DFT results

We ran HSE06 on the Se 3d5/2 core level of wurtzite CdSe and found that its core-electron binding energy (CEBE) measured from the VB top is 52.26 eV.

We ran HSE06 with spin–orbit coupling on holes in SrBa3N2F2 (space group Cm) (remark: The holes are so heavy that they may hop rather than move in bands, which the calculation assumes) and found that its maximum power factor per unit relaxation time (PF/τ) at room temperature is 13 ×10¹⁰ W/(m K² s), its maximum power factor per unit relaxation time (PF/τ) at 600 K is 15 ×10¹⁰ W/(m K² s) and its maximum power factor per unit relaxation time (PF/τ) at 900 K is 14 ×10¹⁰ W/(m K² s).

We ran r2SCAN on Cr3Ag2SbS8 (space group R-3m) (T/K = 600) and found that its third-order anharmonic force in classically sampled thermal configurations as a percent of the harmonic force is 24, its four-phonon share of heat-carrying phonon scattering in per cent is 17 and its off-diagonal contribution to lattice thermal conductivity in percent is 10.

When OsCeSi (space group P4/nmm) is calculated with r2SCAN, the average on-site force constant of Ce is 95 N/m, the average on-site force constant of Os is 254 N/m and the average on-site force constant of Si is 182 N/m.

We ran r2SCAN with spin–orbit coupling on electrons in Ni2In-type CaH2 (space group P63/mmc) (remark: The undoped crystal's own electrons and holes change the coefficient by 10 μV/K or more up to 10¹⁸ per cm³ at 900 K, and the second set's often at heavier doping and lower temperature too. Those values hang on the gap, and on giving electrons and holes the same relaxation time. r2SCAN usually makes a gap too narrow. HSE06 gives these bands a gap of 1.50 eV) and found that its thermopower at 600 K for a doping level of 1e+18 cm⁻³ is -622 μV/K, its thermopower at 600 K for a doping level of 1e+19 cm⁻³ is -424 μV/K, its thermopower at 600 K for a doping level of 1e+20 cm⁻³ is -232 μV/K and its thermopower at 600 K for a doping level of 1e+21 cm⁻³ is -80 μV/K.

We ran HSE06 with spin–orbit coupling on electrons in GaS (space group R-3m) and found that its thermopower at 900 K for a doping level of 1e+18 cm⁻³ is -684 μV/K, its thermopower at 900 K for a doping level of 1e+19 cm⁻³ is -486 μV/K, its thermopower at 900 K for a doping level of 1e+20 cm⁻³ is -291 μV/K and its thermopower at 900 K for a doping level of 1e+21 cm⁻³ is -125 μV/K.

When ScAgSe2 (space group P212121) is calculated with r2SCAN, the slope of the CB edge energy vs. temperature at room temperature in a fixed cell is -0.17 meV/K, the conduction band edge shift due to zero-point motion in a fixed cell is -48 meV and the CBM renormalization at room temperature without thermal expansion is -78 meV.

We ran r2SCAN+rVV10 on Ca3TeS2 (space group P-3m1) (T/K = 300) and found that its lattice contribution to the thermal conductivity parallel to a is 7.1 W m-1 K-1, its lattice thermal conductivity along [010] is 7.1 W m-1 K-1 and its κ_lat (c axis) is 5.6 W m-1 K-1.